Simulation summary

Task: estimate the PBEsol result for Zn3SSe2 (Cmc21) (-4.5% biaxial strain in the (100) plane, other dimensions held).
Answer: effective mass of electrons 0.14 m_0

Q: What does HSE06@PBE give for trigonal ordered MgS0.875Se0.125 (No. 156) (+0.5% uniaxial strain along [1-100])?
A: The calculated E_g^dir is 3.506 eV.

Task: estimate the PBEsol result for SnGeSi2O8 (Imm2) (-2% biaxial strain in the (001) plane).
Answer: effective mass of electrons 0.32 m_0

Task: estimate the PET-OMat-S (machine-learned potential) result for tetragonal PbSnSe2 (No. 123).
Answer: average volume per atom 29.0 Å^3/atom